Computed values

ωB97M-V//ωB97X-D3(BJ) predicts that gaseous Nb(SH)3 (name: tris(sulfanyl)niobium) (remark: not checked against measurements; the neutral has a lower form) has a vertical ionization energy of 7.87 eV, an adiabatic ionization energy of 7.45 eV, a vertical electron affinity of 1.31 eV and an adiabatic electron affinity (the anion is rearranged) of 3.12 eV. B2GP-PLYP-D3(BJ)//ωB97X-D3(BJ) gives gaseous WO2H (name: hydridodioxotungsten) (remark: not checked against measurements) a vertical ionization energy of 9.23 eV, an adiabatic ionization energy of 8.77 eV and a vertical electron affinity of 1.67 eV. B2GP-PLYP-D3(BJ)//ωB97X-D3(BJ) predicts that gaseous Cu(acac)(NH3) (name: (acetylacetonato)(ammine)copper) (remark: not checked against measurements; the double hybrid and the other functionals disagree) has a vertical ionization energy of 7.78 eV and an adiabatic ionization energy of 7.23 eV. r2SCAN-D4//ωB97X-D3(BJ) gives gaseous ScCl3 (name: scandium trichloride) (remark: not checked against measurements) a vertical ionization energy of 10.90 eV, an adiabatic ionization energy of 10.65 eV, a vertical electron affinity of 1.61 eV, an adiabatic electron affinity of 1.83 eV and an anion vertical detachment energy of 2.09 eV. CCSD(T)//ωB97X-D3(BJ) gives gaseous OsO2F (name: fluorodioxoosmium) (remark: not checked against measurements) a vertical ionization energy of 10.32 eV, an adiabatic ionization energy of 10.11 eV, a vertical electron affinity of 2.27 eV, an adiabatic electron affinity of 2.60 eV and an anion vertical detachment energy of 2.81 eV. B2GP-PLYP-D3(BJ)//ωB97X-D3(BJ) predicts that gaseous CuF(dmap) (name: (1-dimethylamino-2-propoxo)fluorocopper) (remark: not checked against measurements) has a vertical ionization energy of 9.03 eV and an adiabatic electron affinity of 2.39 eV. r2SCAN-D4//ωB97X-D3(BJ) predicts that gaseous SiOBr (name: bromooxosilicon) (remark: not checked against measurements) has a vertical ionization energy of 10.02 eV, a vertical electron affinity of 2.44 eV, an adiabatic electron affinity of 3.02 eV and an anion vertical detachment energy of 3.48 eV. r2SCAN-D4//ωB97X-D3(BJ) predicts that gaseous AlH3(NEtMe2) (name: (ethyldimethylamine)trihydridoaluminium (DMEAA)) (remark: not checked against measurements) has a vertical ionization energy of 9.27 eV and an adiabatic ionization energy of 8.24 eV. r2SCAN-D4//ωB97X-D3(BJ) gives gaseous PHBr2 (name: dibromophosphine) (remark: this method's mean absolute error is over its lab check's limit) a vertical ionization energy of 9.52 eV. PBE0-D3(BJ)//ωB97X-D3(BJ) predicts that gaseous GeMe2Br2 (name: dibromodimethylgermane) (remark: not checked against measurements) has a vertical ionization energy of 9.76 eV, an adiabatic ionization energy of 9.36 eV, an adiabatic electron affinity of 0.95 eV and an anion vertical detachment energy of 2.63 eV. B2GP-PLYP-D3(BJ)//ωB97X-D3(BJ) gives gaseous AlMe(NHtBu) (name: (tert-butylamido)(methyl)aluminium) (remark: not checked against measurements) a vertical ionization energy of 6.97 eV, an adiabatic ionization energy of 5.85 eV, a vertical electron affinity of 0.55 eV, an adiabatic electron affinity of 0.89 eV and an anion vertical detachment energy of 1.15 eV. r2SCAN-D4//ωB97X-D3(BJ) gives gaseous N2H (name: diazenyl radical) (remark: not checked against measurements; the neutral has a lower form) a vertical ionization energy of 9.58 eV and an adiabatic electron affinity (the anion is in loosely held pieces) of 0.76 eV. B2GP-PLYP-D3(BJ)//ωB97X-D3(BJ) gives gaseous ZnEt2(OMe2) (name: (dimethyl ether)diethylzinc) (remark: not checked against measurements) a vertical ionization energy of 8.02 eV and an adiabatic ionization energy of 7.26 eV. B2GP-PLYP-D3(BJ)//ωB97X-D3(BJ) predicts that gaseous GeF2Br (name: bromodifluorogermyl radical) (remark: not checked against measurements) has a vertical ionization energy of 10.31 eV, an adiabatic ionization energy of 9.14 eV, a vertical electron affinity of 2.94 eV, an adiabatic electron affinity of 3.78 eV and an anion vertical detachment energy of 4.36 eV. CCSD(T)//ωB97X-D3(BJ) gives gaseous BeMe (name: methylberyllium) (remark: not checked against measurements) a vertical ionization energy of 7.86 eV, an adiabatic ionization energy of 7.85 eV, a vertical electron affinity of 0.63 eV, an adiabatic electron affinity of 0.67 eV and an anion vertical detachment energy of 0.66 eV. CCSD(T)//ωB97X-D3(BJ) gives gaseous OsOF (name: fluorooxoosmium) (remark: not checked against measurements) a vertical ionization energy of 9.43 eV, a vertical electron affinity of 2.81 eV, an adiabatic electron affinity of 2.89 eV and an anion vertical detachment energy of 2.90 eV.